compound & space group & case & theory & theoretical highest occupied to lowest unoccupied eigenvalue gap [eV] \\
\hline
PbGeSi14 & #111 & neutral Cu interstitial (Cu(i)), cell size N_atoms = 32 & RPBE & 0.000 \\